r²SCAN gives B on Hf's site in monoclinic HfO2 (P21/c) (net spin 1 μB at charge 0 and 0 μB at charge -1) (remark: it has rearranged away from the named sites; the host also self-traps holes; such energies were too low in their lab check) a vertical photoionization energy (hole release from charge 0) of 1.44 eV.